Calculated properties

With GGA-PBEsol, we obtain for trigonal In3PAsSb (P3m1) an a of 4.351 Å, a lattice constant c of 10.70 Å, a crystal density of 5.416 g/cm^3 and a mean nearest-neighbor separation of 2.620 Å.